Simulation summary

| Crystal | Space group | Case | Theory | Remark | Result |
|---|---|---|---|---|---|
| Zr8Co3Cu | C222 | - | r²SCAN | - | formation energy -0.16 eV/atom |
| orthorhombic copper germanate | Pmma | +3% [001]/[100] shear strain | OFR2 | - | net magnetic moment 0.20 μB/atom |
| AuCdAlTe3 | Cm | - | HSE06 | - | theoretical smallest direct gap 0.747 eV |
| WTi2S6 | P-6m2 | at the lattice parameters of WMo2S6 | PBEsol+DMFT | - | largest lasting moment of a d shell in the paramagnet 0.015 μB; largest instantaneous moment of a d shell 1.483 μB; mass enhancement of the quasiparticles 1.052 |
| Mn2Ga2Se5 | P-3m1 | - | LDA | not the ground state | lowest optical phonon at the zone centre (negative if imaginary) 29.64 cm⁻¹ |
| In3Ag2Co2Sb3 | P3m1 | at 8 GPa | PBEsol+DMFT | - | largest lasting moment of a d shell in the paramagnet 0.138 μB; largest instantaneous moment of a d shell 1.329 μB; mass enhancement of the quasiparticles 1.188 |
| Ta3In2S6 | R32 | - | PBEsol | - | formation energy -1.02 eV/atom |
| Y3Sc3Al2N8 | R3m | uniaxial strain ∥ [1-100]: +1.5%, transverse dimensions constant | HSE06 | - | theoretical smallest direct gap 1.859 eV; energy relative to the unstrained cell 2.992 meV/atom; uniaxial stress, positive in tension 5.379 GPa |